Computed values

Compound, Symmetry, Case, Theory, IP [eV]
Zn2P2Se6, "R-3, #148", (0001) surface, r2SCAN meta-GGA, 5.82
BaMn2As2, I4/mmm, (001) surface, r2SCAN+rVV10, 1.50
KTaWMoSe6, "P-6, #174", (0001) surface, r2SCAN+rVV10, 1.93
VBO4, "I-4, #82", (100) surface, r2SCAN+U+rVV10, 8.96
Sr4Mg2Sb2S3, P-3m1, (01-13) surface, r2SCAN+rVV10, 3.48
cadmium aluminum oxide (Cd2Al2O5), "Cc, #9", (010) surface, r2SCAN meta-GGA, 6.28
ordered PdTe1.5S0.5, "P21, #4", (001) surface, r2SCAN+rVV10, 4.76
V2Si2O8(OH)2·H2O, "P-1, #2", (001) surface, r2SCAN+U+rVV10, 7.98
actinium magnesium hafnium sulfide (Ac2MgHfS6), "P21/c, #14", (11-2) surface, r2SCAN+rVV10, 6.02
Hg5In2Te8, I-4m2, (001) surface, r2SCAN+rVV10, 5.33
ScH2Br, "Pca21, #29", (010) surface, r2SCAN meta-GGA, 5.81
lithium copper scandium selenide (LiCuSc2Se4), "P21/m, #11", (10-1) surface, r2SCAN meta-GGA, 4.68
zinc nickel oxide (Zn2NiO4), "P4122, #91", "(001) surface, NM calculation", r2SCAN meta-GGA, 5.77
In2GeS4, "C2/m, #12", (100) surface, r2SCAN meta-GGA, 5.45
potassium scandium oxide (KSc3O5), "P-6m2, #187", (0001) surface, r2SCAN meta-GGA, 1.57
cesium palladium telluride (Cs2PdTe2), "Immm, #71", (011) surface, r2SCAN+rVV10, 3.21